Calculated properties

chromium oxide CrO3 (Ama2, orthorhombic), substitutional N on the O site (NO) (site 3 of 3), 1 out of 24 by LDA+U -> calculated gap between the highest occupied and lowest unoccupied levels 0.359 eV
ordered In0.5Ga0.5Se (P-6m2, hexagonal), substitutional Ge on the Ga site (GeGa), Ge doping level: 25% by PBE+D3 -> calculated gap between the highest occupied and lowest unoccupied levels 0.000 eV
In3Ga3As5Sb (P3m1), Ge substituting for As (site 1 of 5), 1 in 20 by r²SCAN (remark: doubtful: the moment doesn't fit the electron count, so bands are partly filled on this k-mesh) -> calculated gap between the highest occupied and lowest unoccupied levels 0.000 eV
Al3BN4 (Cmc2_1, orthorhombic), substitutional Fe on the Al site (FeAl) (site 2 of 2), 1 out of 18 by GGA-PBE -> calculated gap between the highest occupied and lowest unoccupied levels 0.763 eV
Ga6NP2As3 (Cm, monoclinic) by LDA -> calculated gap between the highest occupied and lowest unoccupied levels 0.000 eV
Ga4P2AsSb (P3m1, trigonal), substitutional Se on the Sb site (SeSb), 1 out of 4 by LDA -> calculated gap between the highest occupied and lowest unoccupied levels 0.000 eV
CGeSi14 (P-4m2) by GFN1-xTB (tight binding) -> calculated gap between the highest occupied and lowest unoccupied levels 0.036 eV
sulphotsumoite (Bi3Te2S), substitutional O on the S site (OS), 1 out of 6 by HSE (remark: doubtful: the step to a band edge, which was taken from another method's bands, may not hold here) -> calculated gap between the highest occupied and lowest unoccupied levels 0.169 eV
InGaSeTe (P3m1, trigonal), substitutional As on the Te site (AsTe) (site 2 of 4), As doping level: 25% by PBE+D3(BJ) -> calculated gap between the highest occupied and lowest unoccupied levels 0.000 eV
2H-MoS2, substitutional P on the S site (PS), P doping level: 25% by TPSS -> calculated gap between the highest occupied and lowest unoccupied levels 0.000 eV
Al6O (R-3m), Cl substituting for O, 25% Cl by revPBE -> calculated gap between the highest occupied and lowest unoccupied levels 0.000 eV
ordered SnS1.5Se0.5 (Ima2, orthorhombic), substitutional Bi on the Sn site (BiSn) (next to 4 S and 2 Se), 1 out of 8 by GGA-PBEsol -> calculated gap between the highest occupied and lowest unoccupied levels 0.000 eV
ordered Si1.25Ge1.75N4 (P1, triclinic), substitutional C on the N site (CN) (site 10 of 16), 1 out of 16 by HSE06@PBE -> calculated gap between the highest occupied and lowest unoccupied levels 2.319 eV, net spin magnetic moment per cell 1 Bohr magnetons, largest atomic spin magnetic moment 0.242 Bohr magnetons
beryllium zinc oxide BeZn3O4 (I-42m, tetragonal), neutral Zn vacancy (VZn) (site 1 of 2), supercell of 32 atoms by HSE06@PBE -> calculated gap between the highest occupied and lowest unoccupied levels 1.607 eV, net spin magnetic moment per cell 2 Bohr magnetons, largest atomic spin magnetic moment 0.264 Bohr magnetons
SnPb2Si3Ge6 (P31m, trigonal), substitutional Sb on the Pb site (SbPb), 1 out of 6 by GGA-PBEsol -> calculated gap between the highest occupied and lowest unoccupied levels 0.000 eV
ZnSnAsP (Cc), neutral P vacancy, 32-atom cell by GGA-PBEsol -> calculated gap between the highest occupied and lowest unoccupied levels 0.000 eV
ordered Ga0.8Al0.2Sb (Imm2, orthorhombic), substitutional Ge on the Ga site (GeGa) (site 1 of 2), Ge doping level: 25% by LAK -> calculated gap between the highest occupied and lowest unoccupied levels 0.000 eV
ordered In0.75Al0.25As (R3m, rhombohedral) by GGA-PBE -> calculated gap between the highest occupied and lowest unoccupied levels 0.000 eV
W2MoS3Se3, substitutional I on the Se site (ISe) (site 3 of 3) in a sheet, I doping level: 11.1% by PBE0@PBE -> calculated gap between the highest occupied and lowest unoccupied levels 1.647 eV, net spin magnetic moment per cell 1 Bohr magnetons, largest atomic spin magnetic moment 0.576 Bohr magnetons
B3AlP4 (P-4m2), Se substituting for P (next to 4 B), 25% Se by rev-vdW-DF2 -> calculated gap between the highest occupied and lowest unoccupied levels 0.000 eV
PbCdSeTe (R3m, rhombohedral), substitutional Au on the Cd site (AuCd), 25% Au-doped, under -0.5% (0001) epitaxial strain by GGA-PBE -> calculated gap between the highest occupied and lowest unoccupied levels 0.000 eV
hafnium tin nitride Hf3Sn3N8 (R-3m, rhombohedral), substitutional Sb on the Sn site (SbSn) (6-fold site), 1 out of 6 by GGA-PBE -> calculated gap between the highest occupied and lowest unoccupied levels 0.000 eV
ordered Ge0.9Si0.1 (R3m, rhombohedral), neutral Ge vacancy (VGe) (site 2 of 9), supercell of 30 atoms by GGA-PBE -> calculated gap between the highest occupied and lowest unoccupied levels 0.000 eV
Ga4SbAs3 (P-43m), neutral As-on-Sb antisite, 32-atom cell by GGA-PBE -> calculated gap between the highest occupied and lowest unoccupied levels 0.000 eV
Sn3STe2 (P-3m1, trigonal), substitutional Bi on the Sn site (BiSn) (next to 6 Te), 1 out of 12 by PBE+SOC -> calculated gap between the highest occupied and lowest unoccupied levels 0.000 eV
Ga2AlN2P (Cm, monoclinic), substitutional Zn on the Ga site (ZnGa) (site 2 of 4), 1 out of 8 by GGA-PBE -> calculated gap between the highest occupied and lowest unoccupied levels 0.000 eV
Ga2NAs (P-4m2, tetragonal), neutral Ga antisite on the As site (GaAs), supercell of 32 atoms by GGA-PBE (remark: doubtful: the moment doesn't fit the electron count, so bands are partly filled on this k-mesh) -> calculated gap between the highest occupied and lowest unoccupied levels 0.000 eV
In5GaAs3Sb3 (Pm), neutral As vacancy (site 1 of 3), 24-atom cell by PW91 -> calculated gap between the highest occupied and lowest unoccupied levels 0.000 eV
ordered CoGe0.25Si0.75 (R3, rhombohedral), substitutional Fe on the Co site (FeCo) (next to 6 Co, 1 Ge and 6 Si), 1 out of 16 by GGA-PBEsol -> calculated gap between the highest occupied and lowest unoccupied levels 0.000 eV
BiRu2AsO6 (R3, rhombohedral), substitutional Mg on the As site (MgAs), 1 out of 4 by r²SCAN -> calculated gap between the highest occupied and lowest unoccupied levels 0.000 eV
SnGe2S3 (P3m1, trigonal) by LDA -> calculated gap between the highest occupied and lowest unoccupied levels 0.179 eV
GeSi2 (C2/m, monoclinic), neutral Ge vacancy (VGe), -3% equibiaxial strain in (001) ∥ cubic {311}, supercell size: 36 atoms by GGA-PBEsol -> calculated gap between the highest occupied and lowest unoccupied levels 0.000 eV